Computed values

Formula  Functional  Remark  ΔE_dim per dimer, negative when the dimer is bound [eV]
gaseous InF2Cl  rev-vdW-DF2//r²SCAN+rVV10  only r2SCAN+rVV10 has a lab check's verdict  -1.80
gaseous Al(C2H5)3  HSE06-D3(BJ)//r²SCAN+rVV10  only r2SCAN+rVV10 has a lab check's verdict  -1.04
gaseous Ga(CH3)3  ωB97M-V//r²SCAN+rVV10  only r2SCAN+rVV10 has a lab check's verdict  -0.30